{"formula": "fluorine-functionalized amorphous HfO2 at a coverage of 6.7 F/nm²", "case": "(cyclopentadienyl)tris(dimethylamido)hafnium adsorbed, cell footprint 1.19 nm²", "xc": "transition-state theory on ωB97M-V//r²SCAN+rVV10", "remark": "not checked against measurements; one patch of a glass that a learned potential made; the slab has a lower form", "Arrhenius activation energy for molecular desorption (250 °C) [eV]": 2.37, "log10 of the molecular desorption rate constant in s⁻¹ at 150 °C": -5.2, "log10 of the molecular desorption rate constant in s⁻¹ at 250 °C": 0.3, "log10 of the molecular desorption rate constant in s⁻¹ at 350 °C": 3.9, "log10 of the molecular desorption rate constant in s⁻¹ at 450 °C": 6.5}
{"formula": "clean (0001) facet of Ru", "case": "tricarbonyl(trimethylenemethane)ruthenium adsorbed on a full inhibitor layer of pinacolborane (bound by HBpin → BC6H12O2* + ½ H2; 2.5 per nm²), less one molecule per cell,, cell footprint 1.57 nm²", "xc": "transition-state theory on optB88-vdW//r²SCAN+rVV10", "remark": "not checked against measurements; with estimated vibrations", "Arrhenius activation energy for molecular desorption (250 °C) [eV]": 3.36, "log10 of the molecular desorption rate constant in s⁻¹ at 150 °C": -21.8, "log10 of the molecular desorption rate constant in s⁻¹ at 250 °C": -14.1, "log10 of the molecular desorption rate constant in s⁻¹ at 350 °C": -9.0}
{"formula": "bare TiN(100) surface", "case": "tricarbonyl(trimethylenemethane)ruthenium adsorbed on a full inhibitor layer of trimethoxy(phenyl)silane (bound by SiPh(OMe)3 → SiC8H11O2* + CH3O*; 1.1 per nm²), cell footprint 1.78 nm²", "xc": "transition-state theory on r²SCAN+rVV10", "remark": "not checked against measurements; the adsorbed precursor has a lower state, perhaps behind a barrier; with estimated vibrations", "Arrhenius activation energy for molecular desorption (250 °C) [eV]": 0.87, "log10 of the pre-exponential factor for molecular desorption in s⁻¹ at 250 °C": 19.7, "log10 of the molecular desorption rate constant in s⁻¹ at 150 °C": 9.3, "log10 of the molecular desorption rate constant in s⁻¹ at 250 °C": 11.3, "log10 of the molecular desorption rate constant in s⁻¹ at 350 °C": 12.6}
{"formula": "amorphous MoO3 with 4.1 OH per nm² (a model of molybdenum's native oxide), carrying the product of O-H* + MoO2(acac)2 → O-MoO2(acac)* + Hacac", "case": "H2 adsorbed, cell footprint 1.46 nm²", "xc": "transition-state theory on HSE06-D3(BJ)//r²SCAN+rVV10", "remark": "not checked against measurements; one patch of a glass that a learned potential made; the precursor's own reaction is doubtful", "Arrhenius activation energy for molecular desorption (250 °C) [eV]": 0.02, "log10 of the molecular desorption rate constant in s⁻¹ at 150 °C": 12.0, "log10 of the molecular desorption rate constant in s⁻¹ at 250 °C": 12.1, "log10 of the molecular desorption rate constant in s⁻¹ at 350 °C": 12.1, "log10 of the molecular desorption rate constant in s⁻¹ at 450 °C": 12.1}
{"formula": "bare Cu(111)", "case": "(cyclopentadienyl)trimethoxohafnium adsorbed on a full inhibitor layer of butanethiol (bound by BuSH → C4H9S* + ½ H2; 6.1 per nm²), less one molecule per cell,, 1.48 nm² cell", "xc": "transition-state theory on r²SCAN+rVV10", "remark": "not checked against measurements; with estimated vibrations", "Arrhenius activation energy for molecular desorption (250 °C) [eV]": 0.72, "log10 of the pre-exponential factor for molecular desorption in s⁻¹ at 250 °C": 18.3, "log10 of the molecular desorption rate constant in s⁻¹ at 150 °C": 9.8, "log10 of the molecular desorption rate constant in s⁻¹ at 250 °C": 11.4, "log10 of the molecular desorption rate constant in s⁻¹ at 350 °C": 12.5}
{"formula": "wurtzite CoO(0001) with 5.7 bridging OH per nm² (a model of cobalt's native oxide)", "case": "bis(ethylcyclopentadienyl)ruthenium adsorbed on a full inhibitor layer of 3-hexyne (bound by hexyne + H* → C6H11*; 2.8 per nm²), less one molecule per cell,, 1.40 nm² cell", "xc": "transition-state theory on r²SCAN+rVV10", "remark": "not checked against measurements; with estimated vibrations", "Arrhenius activation energy for molecular desorption (250 °C) [eV]": 0.82, "log10 of the pre-exponential factor for molecular desorption in s⁻¹ at 250 °C": 18.2, "log10 of the molecular desorption rate constant in s⁻¹ at 150 °C": 8.5, "log10 of the molecular desorption rate constant in s⁻¹ at 250 °C": 10.4, "log10 of the molecular desorption rate constant in s⁻¹ at 350 °C": 11.6}
{"formula": "amorphous SiO2 surface with an OH density of 4.1 nm⁻²", "case": "bis(1-dimethylamino-2-propoxo)nickel adsorbed, cell footprint 1.45 nm²", "xc": "transition-state theory on r²SCAN+rVV10", "remark": "not checked against measurements; one patch of a glass that a learned potential made; the slab has a lower form", "Arrhenius activation energy for molecular desorption (250 °C) [eV]": 1.91, "log10 of the pre-exponential factor for molecular desorption in s⁻¹ at 250 °C": 19.1, "log10 of the molecular desorption rate constant in s⁻¹ at 150 °C": -3.7, "log10 of the molecular desorption rate constant in s⁻¹ at 250 °C": 0.7, "log10 of the molecular desorption rate constant in s⁻¹ at 350 °C": 3.6, "log10 of the molecular desorption rate constant in s⁻¹ at 450 °C": 5.7}
{"formula": "clean (110) facet of Mo", "case": "MoCl5 adsorbed on a full inhibitor layer of benzenethiol (bound by PhSH → C6H5S* + ½ H2; 2.0 per nm²), less one molecule per cell,, cell footprint 1.54 nm²", "xc": "transition-state theory on r²SCAN+rVV10", "remark": "not checked against measurements; with estimated vibrations", "Arrhenius activation energy for molecular desorption (400 °C) [eV]": 6.90, "log10 of the pre-exponential factor for molecular desorption in s⁻¹ at 400 °C": 18.1, "log10 of the molecular desorption rate constant in s⁻¹ at 250 °C": -48.4, "log10 of the molecular desorption rate constant in s⁻¹ at 400 °C": -33.6, "log10 of the molecular desorption rate constant in s⁻¹ at 550 °C": -24.2}
{"formula": "clean (111) facet of Rh", "case": "tetrakis(dimethylamido)hafnium adsorbed on a full inhibitor layer of (dimethylamino)trimethylsilane (bound by SiMe3(NMe2) → SiC5H14N* + ½ H2; 2.0 per nm²), less one molecule per cell,, cell footprint 0.99 nm²", "xc": "transition-state theory on rev-vdW-DF2//r²SCAN+rVV10", "remark": "not checked against measurements; its electronic state is in doubt; r2SCAN+rVV10's magnetism here may be an artefact; with estimated vibrations", "Arrhenius activation energy for molecular desorption (250 °C) [eV]": 0.90, "log10 of the molecular desorption rate constant in s⁻¹ at 150 °C": 8.4, "log10 of the molecular desorption rate constant in s⁻¹ at 250 °C": 10.5, "log10 of the molecular desorption rate constant in s⁻¹ at 350 °C": 11.8}
{"formula": "bare W(110)", "case": "(tert-butyl)(dimethylamino)dimethylsilane adsorbed, 1.13 nm² cell", "xc": "transition-state theory on rev-vdW-DF2//r²SCAN+rVV10", "remark": "this method missed its lab check on desorption", "Arrhenius activation energy for molecular desorption (250 °C) [eV]": 0.91, "log10 of the molecular desorption rate constant in s⁻¹ at 150 °C": 9.1, "log10 of the molecular desorption rate constant in s⁻¹ at 250 °C": 11.2, "log10 of the molecular desorption rate constant in s⁻¹ at 350 °C": 12.6}
{"formula": "distorted bare cubic TaN(100) surface", "case": "MoCl5 adsorbed on a full inhibitor layer of pyridine (bound by pyridine → C5H4N* + ½ H2; 5.2 per nm²), cell footprint 1.54 nm²", "xc": "transition-state theory on optB88-vdW//r²SCAN+rVV10", "remark": "not checked against measurements; each molecule is taken to wait as the bound ion; the adsorbed precursor is ionized, so this holds only at about one per cell; the ideal slab's distortion is peculiar to this cell; the reference layer relaxed to a lower form; with estimated vibrations", "Arrhenius activation energy for molecular desorption (400 °C) [eV]": 2.16, "log10 of the molecular desorption rate constant in s⁻¹ at 250 °C": -4.0, "log10 of the molecular desorption rate constant in s⁻¹ at 400 °C": 0.7, "log10 of the molecular desorption rate constant in s⁻¹ at 550 °C": 3.6}
{"formula": "amorphous Al2O3 with 7.2 OH per nm²", "case": "WCl5 adsorbed on a full inhibitor layer of bis(dimethylamino)dimethylsilane (bound by SiMe2(NMe2)2 + H* → SiC4H12N* + C2H7N; 1.8 per nm²), 1.11 nm² cell", "xc": "transition-state theory on optB88-vdW//r²SCAN+rVV10", "remark": "not checked against measurements; it binds more strongly between the inhibitors; one patch of a glass that a learned potential made; rates may be too high at low temperature; the slab has a lower form; with estimated vibrations", "Arrhenius activation energy for molecular desorption (400 °C) [eV]": 1.03, "log10 of the molecular desorption rate constant in s⁻¹ at 250 °C": 8.7, "log10 of the molecular desorption rate constant in s⁻¹ at 400 °C": 11.0, "log10 of the molecular desorption rate constant in s⁻¹ at 550 °C": 12.4}